compound  system  method  remark  result
perovskite BaTiO3 with 1 La for Ba and 1 K for Ba in 8 formula units  lowest arrangement found, stress-free, space group Cm, pseudocubic axes a ≤ b ≤ c  GGA-PBEsol  not checked against measurements; includes local shifts around the defects  mean polar displacement of Ti along a 0.084 Å; mean polar displacement of Ti along b 0.084 Å; mean polar displacement of Ti along c 0.102 Å
Ruddlesden-Popper Sr5Ti4O13 with 1 Al for Ti and 1 Nb for Ti in 2 formula units  lowest arrangement found, stress-free, space group C2, the ideal Ruddlesden-Popper cell's axes a ≤ b  r²SCAN+rVV10  not checked against measurements; includes local shifts around the defects  mean polar displacement of Ti along a 0.000 Å; mean polar displacement of Ti along b 0.000 Å; mean polar displacement of Ti along c 0.005 Å; ionic polarization from formal charges 0.1 μC/cm²